Computed values

[r²SCAN] Hf₃TiO₈ in P1̄: modulus of rigidity (G) = 88 GPa, tensile modulus = 228 GPa
[r²SCAN] CaAu₂Al in Pnma: modulus of rigidity (G) = 29 GPa, tensile modulus = 78 GPa